- P1 Rb1 Se3 (space group P3121): HSEsol calculated band gap 2.20 eV
- Bi1 Cl1 F6 Rb1 (space group P-1): HSE calculated band gap 2.04 eV
- Na2CuAuBr6 (space group Cm): HSE calculated band gap 0.36 eV
- Na4Si5N8 (space group P21212): r²SCAN calculated band gap 4.06 eV